r²SCAN gives a Zn atom (bonded to 5 O; 3.58 Å from the defect) at interstitial H (charge -1; as a hydroxyl; nearest metals Zn at 2.5 Å, Zn at 2.5 Å, Ga at 2.7 Å, In at 2.9 Å and Ga at 3.0 Å) in glassy InGaZnO4 (remark: such values missed their lab check; a learned potential made the glass; it may ionize in a larger cell; metals trap two of the electrons, and in HSE06 such forms are almost never as stable as charge +1) an electric quadrupole interaction constant C_Q(⁶⁷Zn) of 27.9 MHz and a quadrupolar asymmetry parameter η_Q of 0.72.